hexagonal lanthanum oxide, nickel replacing lanthanum, charge +1, spin 2, about Cs symmetry, nucleus: Ni with 4 O at 1.86 to 1.93 Å, part of the defect and with the most spin; hybrid DFT (HSE06) (remark: transition-metal guests' couplings missed their lab check; a lower, rearranged state exists; much of the isotropic part may be the PAW potential's error; the orbital term is left out, and may be large); ⁶¹Ni principal hyperfine coupling constant of smallest magnitude 29.9 MHz; nickel-61 hyperfine interaction tensor eigenvalue of second-largest magnitude 30.3 MHz; ⁶¹Ni principal hyperfine coupling constant (largest in magnitude) 74.6 MHz; core-polarization component of the isotropic ⁶¹Ni HFCC 49.1 MHz